compound  symmetry  system  theory  density of states within about 0.4 eV of the Fermi level [states/eV per atom]
Hf₂Zr₃MoN₆  Pm  neutral O interstitial (Oᵢ), supercell size: 24 atoms  PBE  0.293